- gas-phase dissociation WF5(OtBu)⁻ → WF5 + OtBu⁻: ωB97M-V//ωB97X-D3(BJ) (remark: not checked against measurements) dissociation energy at 0 K 4.65 eV